First-principles data

| Formula | System | Theory | Remark | (+4/+2) charge transition level above the a-InGaZnO4 VBM [eV] |
|---|---|---|---|---|
| O-site C near the a-SiO2/a-InGaZnO4 interface | at a depth of 6.4 Å in amorphous InGaZnO4 from interface 2 | DFT (r2SCAN) | one site in one model; one charge is only metastable; the glass itself may hold the carrier; includes a wider rearrangement of the stack; an unsure charge correction; the same calculation in HSE06 missed its lab check | 1.86 |